Computed values

Formula & Space group & Case & Method & Remark & Result \\
\hline
FeO$_{8}$SbSr$_{4}$ & Cmmm & neutral strontium vacancy (site 2 of 2), 28-atom cell & DFT-HSE06 & not the ground state & theoretical largest E$_{g}$ near the Fermi energy 1.355 eV; theoretical gap between the highest occupied and lowest unoccupied levels 1.355 eV; cell spin magnetic moment 8 Bohr magnetons; highest spin moment of any atom 3.477 Bohr magnetons \\
AgCu$_{7}$ & Cmmm & neutral copper vacancy (site 3 of 3), 32-atom cell, Cu-rich & BLYP & doubtful: it includes the strain energy of another functional's geometry & formation energy E$_{f}$ 0.25 eV \\
Al$_{2}$Ca$_{2}$Ga & C2/m & (010) surface, 8.9 Å film & HSE03 & doubtful: it includes the strain energy of another functional's geometry & surface energy σ 0.90 J m⁻² \\
NaP$_{2}$S$_{6}$Sb & P2$_{1}$ & - & DFT-r2SCAN & - & theoretical largest E$_{g}$ near the Fermi energy 2.463 eV; theoretical gap between the highest occupied and lowest unoccupied levels 2.463 eV \\
GeSe$_{3}$Sn$_{2}$ & P3m1 & neutral selenium vacancy (site 3 of 3), 24-atom cell & DFT (LDA) & - & theoretical gap between the highest occupied and lowest unoccupied levels 0.000 eV \\
MoNbSe$_{6}$W & Cm & arsenic replacing selenium (site 3 of 6), 1 in 18 & r2SCAN+SOC & doubtful: it includes the strain energy of another functional's geometry & substitution energy E$_{sub}$ 1.55 eV \\
As$_{4}$Co$_{3}$RhS$_{4}$ & R3 & - & DFT-PBEsol & - & enthalpy of formation -0.59 eV/atom \\
ordered Nb$_{5}$Mo$_{0.5}$W$_{0.5}$ & C2/m & - & PET-MAD-S 1.6 (machine-learned potential) & - & incompressibility 122 GPa \\
SrCu3 & R-3m & (11-20) surface, 6.2 Å film & DFT-PBEsol & - & near-Fermi-level density of states (DOS, window half-width ≈ 0.2 eV) 0.386 states/eV per atom \\
Cs2PoCl2Br4 & I4/mmm & (101) surface, 6.3 Å film & DFT-HSE06 & - & theoretical minimum vertical band gap 3.993 eV \\
delafossite CeKS$_{2}$ & - & - & r2SCANh & doubtful & theoretical largest E$_{g}$ near the Fermi energy 1.790 eV \\
CaGaPt$_{2}$Si & P4/nmm & (100) surface, 6.2 Å film & r2SCAN+D3(BJ)-ATM & - & workfunction 3.97 eV \\
Ag$_{2}$CrCs$_{2}$Te$_{4}$ & C2/m & - & AM05 & - & near-Fermi-level density of states (DOS, window half-width ≈ 0.4 eV) 0.459 states/eV per atom; spin polarization near the Fermi level 20.64 %; highest spin moment of any atom 3.220 Bohr magnetons \\
ordered Mg$_{0.5}$Zn$_{0.5}$Se & Pmn2$_{1}$ & (100) surface, 10.2 Å film & DFT (LDA) & - & CBM depth below vacuum 4.03 eV \\
AgMg$_{3}$Pd$_{12}$ & P4/mmm & neutral palladium vacancy (site 2 of 5), 32-atom cell & DFT-HSE06 & - & near-Fermi-level density of states (DOS, window half-width ≈ 0.4 eV) 0.614 states/eV per atom \\
HfP$_{2}$Sc & R$\bar{3}$m & (10$\bar{1}$0) surface, 10.6 Å film & DFT-r2SCAN & - & near-Fermi-level density of states (DOS, window half-width ≈ 0.2 eV) 0.464 states/eV per atom \\